non-crystalline In-Zn oxide of metal composition In:Zn = 1:2, O atom (bonded to 1 In and 3 Zn; 3.91 Å from the defect) at interstitial H (charge -1; as H on metal; nearest metals Zn at 1.6 Å, In at 1.9 Å, Zn at 2.7 Å, Zn at 2.8 Å and Zn at 2.8 Å)
functional: LAK on r2SCAN geometries
remark: such values missed their lab check; a learned potential made the glass; the structure isn't a minimum in HSE06; usually not the lowest form at this charge
electric quadrupole coupling constant C_Q of the O-17 nucleus: -1.47 MHz

InGaZnO4 (P2/m), N on O's site, with its cations ordered, on the O site with 2 Ga + 2 Zn neighbours at a mean 2.03 Å, net spin 1 μB at charge 0 and 0 μB at charge -1
functional: DD-r2SCAN + one-dimensional multiphonon theory with HSE06 coupling
remark: such values missed their lab check badly, and real capture can be far faster
σ$_n$ (direct multiphonon, 300 K, q = 0): 2.4e-15 cm²

B in place of one Ti atom 1.3 Å below the Al-terminated γ-TiAl(110) surface, indices of the four-atom cell
functional: rev-vdW-DF2
remark: this method missed its lab check on pure metals; metastable, as a structure with a displaced host atom lies lower
substitution energy of B for Ti (B referenced to gas-phase BH$_3$ minus 3/2 H$_2$, Ti to solid Ti): 0.80 eV
energy change on moving the impurity to this site from an equivalent site 4.2 Å below the surface: 0.17 eV

Pca2₁ Hf$_{0.5}$Zr$_{0.5}$O$_2$ with 12.5% Ce on the cation sites, (001) thin film under +2% biaxial strain, one quasirandom Hf$_{14}$Zr$_{14}$Ce$_4$O$_{64}$ supercell
functional: LDA
remark: not checked against measurements
cell parameter a: 5.335 Å
b lattice parameter: 5.151 Å
lattice constant c: 5.005 Å

W-substituted InGaZnO$_4$ (R3m, 11.1% of the Ga sublattice, 1.4×10²¹ cm⁻³), crystalline, separate Ga and Zn layers, periodic dopants (q = 0, site sym. m), undoped r2SCAN cell, w/o SOC
functional: LAK on r2SCAN geometries
remark: not checked against measurements; another form is close in energy, and other methods may prefer it
mean energy of the lowest minority-spin W d level in the conduction band (above the valence band edge): 4.56 eV
bottom of the lowest minority-spin W d level in the conduction band (above the valence band edge): 4.43 eV
top of the lowest minority-spin W d level in the conduction band (above the valence band edge): 4.64 eV
filling of the lowest minority-spin W d level in the conduction band: 0.0 %
share on W of the lowest minority-spin W d level in the conduction band: 60 %

gas-phase dissociation Mo(CO)(PH3)⁻ (rearranged) → Mo(CO)⁻ + PH3
functional: ωB97M-V//ωB97X-D3(BJ)
remark: not checked against measurements; a ground state's spin is unsure; spin-contaminated
D(0 K): 2.39 eV

third transition state in the aqueous cleavage of the Si-Si bond of Si(SiH3)2(OH)-SiH3 (a cluster model of silicon) by HO2⁻ (keeping its O-O bond), 3 further explicit waters, etchant at 1 mol/L, associative path; at this point: H transfer
functional: ωB97M-V/SMD//B3LYP-D4
IAO-derived charge of the silicon center: 1.01 e
q$_{IAO}$(leaving Si): -0.06 e

(0001) face of ruthenium with 25% of its hcp hollows filled by oxygen in a 2×2 superstructure, C atom (bonded to H, 2 C and Ru, and to Ru of the surface) of intact adsorbed RuCp2, 0.99 nm⁻² coverage
functional: r2SCAN ΔSCF on r2SCAN+rVV10 geometries
remark: not checked against measurements
C 1s CLS (reference: C bonded to H, 2 C and Ru in RuCp2 gas, adsorbate-free surface WF added): -0.37 eV
initial-state part of the C 1s shift (relative to C bonded to H, 2 C and Ru in gaseous RuCp2, after adding the adsorbate-free surface's work function): 1.74 eV
final-state (screening) part of the C 1s shift (relative to C bonded to H, 2 C and Ru in gaseous RuCp2, after adding the adsorbate-free surface's work function): -2.11 eV